Simulation summary

When ordered Ga₀.₅Al₀.₅N(112̄0) (space group P3m1, #156) (6.3 Å thick film) is calculated with PBE0@PBE, the electron affinity χ is 3.0 eV. When Sc₂GaN₃(010) (space group Immm, #71) (9.0 Å thick film) is calculated with DFT-PBE, the electron affinity χ is 3.1 eV. We ran hybrid DFT (HSE06) on a neutral Te vacancy (next to 2 Bi and 1 Sb) in a sheet of BiSbSeTe2 (20-atom cell) (remark: doubtful) and found that its electron affinity χ is 4.1 eV. We ran DFT (LDA) on the (110) surface of ZnO (space group F-43m) (6.4 Å film) and found that its electron affinity χ is 5.0 eV. Experimentally, ZnO (wurtzite, P63mc) has an electron affinity of 4.35 eV.